Co5Ir in P4/mmm by PBEsol -> formation energy per atom 0.06 eV per atom